Calculated properties

## pristine Ru(0001), reaction [C12H28NSi]* + Ru(EtCp)2 → EtCp* + [C12H28NSi]Ru(EtCp)* (Ru(EtCp)2 = bis(ethylcyclopentadienyl)ruthenium) at a full inhibitor layer of (dimethylamino)dimethyl(octyl)silane (bound by SiMe2(nOct)(NMe2) → SiC12H28N* + ½ H2; 1.9 per nm²), less one molecule per cell,, 1.57 nm² periodic slab, gas held at 10 Pa
transition-state theory on optB88-vdW//r2SCAN+rVV10 results
remark: not checked against measurements; a structure isn't fully relaxed; from a constrained structure, not a true saddle; the reference layer relaxed to a lower form; with estimated vibrations
log10(k/s⁻¹) from the adsorbed state at 250 °C: -27.3

## pristine Cu(111), reaction [C6H6N]* + SiH2(NEt2)2 → NEt2* + [C6H6N]SiH2(NEt2) (SiH2(NEt2)2 = bis(diethylamino)silane) at a full inhibitor layer of aniline (bound by aniline → C6H6N* + ½ H2; 5.4 per nm²), 1.48 nm² periodic slab, gas held at 10 Pa
transition-state theory on r2SCAN+rVV10 results
remark: not checked against measurements; a higher saddle may lie on the way; a surface atom is drawn up, over an unknown barrier; an unconfirmed saddle; the top may be a constrained point on the way into the layer; with estimated vibrations
log10(ν / s⁻¹) of the reaction out of the adsorbed state at 250 °C: 12.2
log10(k/s⁻¹) from the adsorbed state at 250 °C: -15.5

## bare TiN(100), MoCl5 adsorbed on a full inhibitor layer of isopropanol (bound by iPrOH → C3H7O* + ½ H2; 5.0 per nm²), 1.78 nm² cell
rev-vdW-DF2//r2SCAN+rVV10 results
remark: not checked against measurements; the adsorbed precursor is ionized, so this holds only at about one per cell
ΔE_ads for the molecularly adsorbed state (negative = stable): -1.67 eV

## pristine W(110), reaction SiH3(NiPr2) → SiH3* + NiPr2* (SiH3(NiPr2) = (diisopropylamino)silane) at a full inhibitor layer of butanethiol (bound by BuSH → C4H9S* + ½ H2; 6.1 per nm²), less one molecule per cell,, lateral cell area: 1.48 nm²
r2SCAN+rVV10 results
remark: not checked against measurements; from a constrained structure, not a true saddle; the reference layer relaxed to a lower form
ΔETS (vs. separated reactants): 3.44 eV
activation barrier from the adsorbed state: 3.94 eV
ETS(inhibited) − ETS(uninhibited), each at its best site: 6.58 eV

## amorphous HfO₂ surface bearing 6.7 OH groups per nm², reaction OctPO3H2 → C8H18O3P* + H* (by O-H scission; OctPO3H2 = octylphosphonic acid), 2.39 nm² periodic slab, gas held at 10 Pa
transition-state theory on optB88-vdW//r2SCAN+rVV10 results
remark: r2SCAN+rVV10 missed its lab check on sticking probabilities; a lower path may exist; one patch of a glass that a learned potential made; the product can fall back, so it assumes a further step that takes 1 s; with estimated vibrations
log10 of the net turnover frequency in s⁻¹ at 150 °C, neglecting competing reactions: 4.1
log10 of the net turnover frequency in s⁻¹ at 250 °C, neglecting competing reactions: 3.6
log10 of the net turnover frequency in s⁻¹ at 350 °C, neglecting competing reactions: 2.9
log10 of the net turnover frequency in s⁻¹ at 450 °C, neglecting competing reactions: 0.7

## methylated amorphous SiO2 (a model of SiOCH), with 2.8 Si-CH3 and 1.4 OH per nm², carrying the product of Mo(CO)6 → Mo(CO)5* + CO, reaction Mo(CO)5* + H2 → Mo(CO)5(H2) (which leaves the surface), 1.45 nm² periodic slab, gas held at 10 Pa
transition-state theory on ωB97M-V//r2SCAN+rVV10 results
remark: not checked against measurements; one patch of a glass that a learned potential made; the slab may have a lower form
Arrhenius activation energy referenced to the adsorbed state at 250 °C: 0.49 eV
log10(k/s⁻¹) from the adsorbed state at 250 °C: 7.1
log10 of the rate constant of the reverse reaction in s⁻¹ at 250 °C: 8.9
log10 of the reaction probability per impingement at T = 250 °C: -5.3

## disordered RuO2 layer on Ru(0001), with 3.8 OH per nm² (a model of ruthenium's native oxide), reaction Ru(acac)3 → C15H20O6Ru* + H* (by C-H scission; Ru(acac)3 = tris(acetylacetonato)ruthenium), 1.57 nm² cell
optB88-vdW//r2SCAN+rVV10 results
remark: not checked against measurements; a product has no bond to the surface, and might desorb; its electronic state is in doubt; one patch of a glass that a learned potential made
ΔEr for forming the adsorbed products from the non-interacting reactants, with the surface annealed: -1.14 eV

## Mo(110)-(2×1)-O (0.5 ML, threefold hollow sites), reaction MoO2Cl2 → MoOCl2* + O* at a full inhibitor layer of butanethiol (bound by BuSH → C4H9S* + ½ H2; 5.0 per nm²), less one molecule per cell,, lateral cell area: 1.82 nm²
r2SCAN+rVV10 results
remark: not checked against measurements; the inhibitors move aside, over an unknown barrier; the reference layer relaxed to a lower form
reaction energy with the products still adsorbed, referenced to the separated reactants: -1.69 eV